Compound & Symmetry & System & Theory & Result & measured \\
\hline
Cu3Al4O8 & P21/c & - & r2SCAN+U & ρ 4.83 g/cm3; energy relative to competing phases 43 meV per atom & - \\
W-Ru-Os-Ir compound W$_5$RuOsIr$_5$ & P2/m & - & r2SCAN & shear modulus 203 GPa; Young's modulus of elasticity 513 GPa & - \\
barium tungsten molybdenum oxide Ba$_2$WMoO$_8$ & I$\bar{4}$ & - & r2SCAN & incompressibility 63 GPa & - \\
Mg2RhN2 & I4/mmm & (110) surface & r2SCAN & γ$_{surf}$ 1.0 J/m² & - \\
PbCu$_{16}$Hg$_8$Si$_7$Te$_{32}$ & P$\bar{4}$2m & (100)-oriented surface & r2SCAN & γ$_{surf}$ 0.4 J/m² & - \\
Li$_{16}$O$_7$(O$_2$) & I4/mmm & (101)-oriented surface & r2SCAN & γ$_{surf}$ 0.5 J/m² & - \\
post-perovskite MgGeO$_3$ & Cmcm & - & r2SCAN & E$_f$ -2.2 eV atom⁻¹ & MgGeO3 (phase not stated): formation enthalpy = -1208.3 kJ/mol, or -2.5046 eV/atom (298 K) \\
Ta-Pd compound TaPd$_2$ & I4/mmm & (001)-oriented surface & r2SCAN & work function φ 5.1 eV & - \\
Mg3WN4 & I-42m & - & r2SCAN+rVV10 & incompressibility 135 GPa & - \\
Hg$_3$As$_2$Se$_6$ & I$\bar{4}$3m & - & r2SCAN+rVV10 & ρ 6.16 g/cm3; energy relative to competing phases 23 meV per atom; cohesive energy 2.40 eV atom⁻¹ & - \\
n = 2 Ruddlesden–Popper Sr$_3$Ti$_2$O$_7$ & - & - & HSE06 & calculated E$_g$ (direct) 3.76 eV; calculated SOC-corrected band gap 3.47 eV; ρ 5.08 g/cm3; energy relative to competing phases -2 meV per atom & band gap = 3.2 eV (layered perovskite) \\
RbCu$_2$NbSe$_2$S$_2$ & Ama2 & - & r2SCAN+rVV10 & ρ 4.44 g/cm3; cohesive energy 4.34 eV atom⁻¹ & - \\